Calculations on nitrogen substituting for oxygen in amorphous gallium zinc oxide with Ga:Zn = 1:2 (on O site, pre-defect bond distances 1.85 Å to Ga and 1.97/2.02/2.12 Å to Zn) with DD-PBE0 (remark: a learned potential made the glass; not checked against measurements, and a related check on crystals missed; a single hole may be bound too weakly; one site in one model) yield an effective correlation energy U of 1.01 eV.

Calculations on an ordered monolayer of the phosphonic acid C11H25O4P (R-PO(OH)2 → RPO3H* + H*, R = 11-hydroxyundecyl, H* on a surface anion) on bare (0001) surface of α-Al2O3 (molecular coverage 3.41 nm⁻², 2 per periodic cell) with r2SCAN+rVV10 on rev-vdW-DF2 geometries (remark: this kind of calculation missed its lab check; such changes were mostly too negative; protons moved, so the layer isn't quite the equation's product; includes a rearrangement of the surface) yield a work function change upon coating (vacuum level shift, no band bending) of 0.44 eV.

With PBEsol + Boltzmann transport with a constant relaxation time, we obtain for C15 Mo2Zr (#227) (at the r2SCAN equilibrium geometry) (remark: the same calculation in r2SCAN missed its lab check on Hall coefficients for a constant mean free path) a 295 K ordinary Hall coeff. (low field, − for electrons, + for holes) of 1.25 ×10⁻¹⁰ m³/C.

With ωB97M-V/SMD//B3LYP-D4, we obtain for the wet-etch step in which aqueous HF2⁻ cleaves SiCl(OH)2-Cl at the Si-Cl bond (associative pathway, 3 additional explicit waters, etchant concentration 1 mol/L) (remark: this method missed its lab check; the change with temperature is unreliable) a largest free energy barrier at 80 °C measured from the reactants or any preceding minimum of 42.3 kJ mol⁻¹ and a log10 of the reaction rate per bond in 1/s from the Eyring equation at 80 °C with 1 M etchant of 6.6.